rhombohedral Bi₃SbTe₆ (R3̄m), C in an interstitial position (Cᵢ), an ordered alloy; DD-RSH-CAM; dNN(C–Sb) at q = +4 2.20 Å; dNN(C–Te) at q = +1 2.07 Å; dNN(C–Te) at q = -2 2.11 Å